high-temperature tetragonal NbO5P by HSE (remark: without LO-TO splitting) -> highest zone-center phonon 1192 cm-1
Ga2Te5 in C2/m by rev-vdW-DF2 -> formation energy -0.21 eV/atom